First-principles data

Within r2SCAN+rVV10, a Cu adatom on a pseudomorphic monolayer of Ru on Cu(111) (remark: not checked against measurements; the adatom is metastable, as it's lower once it enters or rearranges the surface; the adatom is partly embedded, or the surface buckles under it; the slab's magnetism may be an artefact; the added element's arrangement is assumed) is found to have a hopping barrier along the easiest diffusion direction of 0.707 eV.